DFT results

TiLuO3 (space group No. 62) / r2SCAN+U / atomic volume 11.3 Å^3/atom
FeMnF5 (space group No. 14) / r2SCAN+U / formation energy from the elements -2.76 eV atom⁻¹
ZrAl2BaO6 (space group No. 15) / r2SCAN / atomic volume 14.1 Å^3/atom
HfWO4 (space group P21) / r2SCAN+U / atomic volume 12.2 Å^3/atom